Computed values

zinc-blende InP, gallium at the phosphorus position (Ga_P), charge 0, spin 1, about C3v symmetry, nucleus: P with 4 In at 2.53 to 2.56 Å, 4.34 Å from the atom with the most spin, mean of 3 alike | DD-PBE0 on HSE06 geometries (remark: the ground state is unsure; the isotropic part lacks core polarization) | ³¹P Fermi contact hyperfine constant: 7.40 MHz | anisotropic part of the ³¹P hyperfine tensor, (A∥ − a_iso)/2: 5.34 MHz
zinc-blende GaP in F-43m, Cu on Ga's site, charge 0, spin 1, about C3v symmetry, nucleus: P with 4 Ga at 2.36 to 2.37 Å, 5.98 Å from the atom with the most spin, mean of 3 alike | DD-PBE0 on HSE06 geometries (remark: sensitive to the k-mesh; the isotropic part lacks core polarization) | ³¹P Fermi contact hyperfine constant: 5.24 MHz | anisotropic part of the ³¹P hyperfine tensor, (A∥ − a_iso)/2: 4.29 MHz